Simulation summary

Cu3O4Zn in Pmm2, No. 25
functional: PBEsol+SOC
near-Fermi-level density of states (DOS, window half-width ≈ 0.2 eV): 0.486 states/eV per atom
largest single-site spin moment (m_max): 0.000 μB